Calculated properties

Task: estimate the one-shot HSE06 on r2SCAN+rVV10 orbitals and geometries result for an unsupported (100) nanosheet comprising 6 cationic layers of c-HfO2 (Fm-3m) (clean surface, symmetry-constrained) (remark: not checked against measurements; keeps its phase only while its symmetry is held; the k-mesh can miss a band edge).
Answer: electron affinity (from the bulk band edge, mean of both faces) 3.39 eV

Task: estimate the HSE06 on r2SCAN+rVV10 geometries result for a freestanding anatase-phase (I41/amd) TiO2 nanosheet with (112) faces and 6 cation layers (before adsorption) (remark: not checked against measurements; the k-mesh can miss a band edge).
Answer: electron affinity (from the bulk band edge, mean of both faces) 5.26 eV

Task: estimate the one-shot HSE06 on r2SCAN+rVV10 orbitals and geometries result for a free-standing (100) film of 16 cation layers cut from tetragonal (P42/nmc) ZrO2 (indexed on a 3.6 × 3.6 × 5.2 Å cell, bare) (remark: not checked against measurements; the k-mesh can miss a band edge).
Answer: electron affinity (from the bulk band edge, mean of both faces) 1.10 eV

Task: estimate the one-shot HSE06 on r2SCAN+rVV10 orbitals and geometries result for a freestanding (-111)-oriented monoclinic Hf0.5Zr0.5O2 (P21/c) thin film with a thickness of 5 cation layers (Hf/Zr alternating plane by plane, after adsorption of 2 H2O per side per 44 Å² cell) (remark: not checked against measurements; sensitive to the arrangement of H; the k-mesh can miss a band edge).
Answer: electron affinity (from the bulk band edge, face with the higher vacuum level) 1.89 eV and electron affinity (from the bulk band edge, face with the lower vacuum level) 1.83 eV

Task: estimate the one-shot HSE06 on r2SCAN+rVV10 orbitals and geometries result for a free-standing wurtzite (P6_3mc) ZnO(0001) slab with 2 cation layers (2×2 supercell, 2 F⁻ adsorbed on the positive surface and as many H⁺ on the negative surface per 36 Å² cell) (remark: not checked against measurements; sensitive to the arrangement of H; the k-mesh can miss a band edge).
Answer: electron affinity (from the bulk band edge, polarization's positive face) 5.30 eV and electron affinity (from the bulk band edge, polarization's negative face) 3.66 eV